First-principles data

| Compound | Symmetry | Method | Result |
|---|---|---|---|
| RuCuAl<sub>4</sub> | P4/mmm, no. 123 | PBEsol | lowest q = 0 optical phonon frequency ν<sub>opt</sub> (minus sign if imaginary) 128.2 1/cm |
| ScIn<sub>3</sub>Te<sub>4</sub> | I-42m, no. 121 | LDA | lowest q = 0 optical phonon frequency ν<sub>opt</sub> (minus sign if imaginary) -26.56 1/cm |
| Fe2SbAsS2 | P-1 | MACE-MPA-0 (machine-learned potential) | lowest q = 0 optical phonon frequency ν<sub>opt</sub> (minus sign if imaginary) 105.4 1/cm |
| InPbTe<sub>2</sub> | R-3m, no. 166 | PET-OMAD-S (machine-learned potential) | lowest q = 0 optical phonon frequency ν<sub>opt</sub> (minus sign if imaginary) 63.50 1/cm |
| BiSbSeTe<sub>2</sub> | P2/m, no. 10 | PET-OMat-S+D3(BJ) (machine-learned potential) | lowest q = 0 optical phonon frequency ν<sub>opt</sub> (minus sign if imaginary) 43.78 1/cm |
| PdAuSn<sub>8</sub> | C222, no. 21 | PET-OMAD-S (machine-learned potential) | lowest q = 0 optical phonon frequency ν<sub>opt</sub> (minus sign if imaginary) 37.39 1/cm |
| FeNiSe<sub>2</sub> | P-3m1, no. 164 | PBE | lowest q = 0 optical phonon frequency ν<sub>opt</sub> (minus sign if imaginary) 80.97 1/cm |
| TaNbAsP | Imm2, no. 44 | PET-OMat-S (machine-learned potential) | lowest q = 0 optical phonon frequency ν<sub>opt</sub> (minus sign if imaginary) 134.2 1/cm |
| Bi<sub>4</sub>PO<sub>4</sub>Cl | C2/m, no. 12 | MACE-MPA-0+D3(BJ) (machine-learned potential) | lowest q = 0 optical phonon frequency ν<sub>opt</sub> (minus sign if imaginary) -34.17 1/cm |
| IrCo<sub>2</sub> | P-3m1, no. 164 | MACE-MPA-0 (machine-learned potential) | lowest q = 0 optical phonon frequency ν<sub>opt</sub> (minus sign if imaginary) 96.15 1/cm |
| Cs<sub>2</sub>HF | R-3m, no. 166 | PBEsol | lowest q = 0 optical phonon frequency ν<sub>opt</sub> (minus sign if imaginary) 41.88 1/cm; mean electronic dielectric constant ε<sub>∞</sub> 2.781; directionally averaged long-wavelength refractive index 1.668; birefringence n<sub>∥</sub> − n<sub>⊥</sub> relative to the optic axis 0.000 |
| TiNbCu4 | Amm2 | PET-OMAD-S (machine-learned potential) | lowest q = 0 optical phonon frequency ν<sub>opt</sub> (minus sign if imaginary) 101.6 1/cm |
| TiTaNbC3 | Imm2 | MACE-MPA-0 (machine-learned potential) | lowest q = 0 optical phonon frequency ν<sub>opt</sub> (minus sign if imaginary) 143.3 1/cm |
| Cu<sub>2</sub>HgZn | Pmmm, no. 47 | PET-MAD-S 1.6 (machine-learned potential) | lowest q = 0 optical phonon frequency ν<sub>opt</sub> (minus sign if imaginary) 83.48 1/cm |
| W<sub>3</sub>MoSi<sub>8</sub> | Cmmm, no. 65 | PET-OMAD-S (machine-learned potential) | lowest q = 0 optical phonon frequency ν<sub>opt</sub> (minus sign if imaginary) 122.6 1/cm |
| FeCoPd<sub>2</sub> | Pmmm, no. 47 | EAM (force field) | lowest q = 0 optical phonon frequency ν<sub>opt</sub> (minus sign if imaginary) 93.09 1/cm |